Task: estimate the PET-MAD-S 1.6 (machine-learned potential) result for triclinic ordered MgSi$_{0.75}$Ge$_{0.25}$N$_{2}$ [No. 1].
Answer: mixing enthalpy with respect to Pna21 MgSiN$_{2}$ and Pna21 MgGeN$_{2}$ 2.386 meV atom⁻¹